Computed values

crystal & symmetry & system & method & remark & isotropic ³¹P hyperfine coupling constant [MHz] & anisotropic part of the ³¹P hyperfine tensor, (A∥ − a$_{iso}$)/2 [MHz] \\
\hline
zinc-blende InP & F-43m & Ge on P's site, charge 0, spin 1/2, about C1 symmetry, nucleus: P with 4 In at 2.55 to 2.58 Å, 4.13 Å from the atom with the most spin & HSE06 & sensitive to the k-mesh; the isotropic part lacks core polarization & 19.8 & 15.7 \\
GaP & - & nearest-neighbor Va$_{Ga}$–H$_{i}$ pair, charge 0, spin 1, about C3v symmetry, nucleus: P with 4 Ga at 2.36 to 2.37 Å, 3.9 Å from the atom with the most spin, mean of 3 alike & r²SCAN on HSE06 geometries & the isotropic part lacks core polarization & 12.8 & 6.52 \\